First-principles data

Q: What does PBEsol on HSE06 geometries give for the copper interstitial in alpha-Al₂O₃ (charge +2, spin 1/2, about Ci symmetry, nucleus: Al with 6 O at 1.81 to 2.07 Å, 2.83 Å from the atom with the most spin, mean of 2 alike)?
A: The ²⁷Al quadrupolar coupling constant is -2.42 MHz and the spin density integrated over the atom's Voronoi cell is -0.001 electrons.